Simulation summary

When As2SeS2 (space group Cm, #8) is calculated with r2SCAN meta-GGA, the net magnetic moment is 0.0 μB/atom.

When Rb2As4O7 (space group C2, #5) is calculated with r2SCAN meta-GGA, the net magnetic moment is 0.0 μB/atom.

We ran r2SCAN meta-GGA on AuCs (space group P63/mmc, #194) and found that its net magnetic moment is 0.0 μB/atom.

We ran r2SCAN meta-GGA on Ni6Mg4SiP (space group R-3m, #166) and found that its net magnetic moment is 0.0 μB/atom.

We ran r²SCAN+U+rVV10 on TiMnLiI6 (space group P312, #149) (remark: the magnetic order is undecided) and found that its net magnetic moment is 0.7 μB/atom.

We ran r²SCAN+U on TiCuLa2O6 (space group P4/mmm, #123) and found that its net magnetic moment is 0.0 μB/atom.

When Rb2LiAsS4 (space group I-42m) is calculated with r²SCAN+rVV10, the net magnetic moment is 0.0 μB/atom.

When PrMn2(AsO4)3 (space group C2/c) is calculated with r2SCAN meta-GGA (remark: 4f moments left out), the net magnetic moment is 0.4 μB/atom.

When Ba3Fe2TeO9 (space group P-3m1) is calculated with r²SCAN+U, the net magnetic moment is 0.0 μB/atom.

When CaFe2O4 (space group Cmcm) is calculated with r²SCAN+U, the net magnetic moment is 0.0 μB/atom.

When Co2CeP4 (space group I4/mmm, #139) is calculated with r2SCAN meta-GGA, the net magnetic moment is 0.0 μB/atom.

We ran r2SCAN meta-GGA on Rh3W (space group P63/mmc, #194) and found that its net magnetic moment is 0.0 μB/atom.

When Zr2Ca2SrO7 (space group Cmc21, #36) is calculated with r2SCAN meta-GGA, the net magnetic moment is 0.0 μB/atom.

When Ag3BiS3 (space group R3c) is calculated with r2SCAN meta-GGA, the net magnetic moment is 0.0 μB/atom.

When Au2LaSb (space group P63/mmc, #194) is calculated with r2SCAN meta-GGA, the net magnetic moment is 0.0 μB/atom.

We ran r²SCAN+rVV10 on TiF3 (space group P63/mcm, #193) and found that its net magnetic moment is 0.0 μB/atom.